Computed values

Formula, Space group, Functional, Remark, Result
ZrSi2GeO8, Cm, DFT (LDA), doubtful: it includes the strain energy of another functional's geometry, ΔHf -2.8 eV/atom
ScAgSe2, P42/m, OFR2, -, electron effective mass m* 1.24 m₀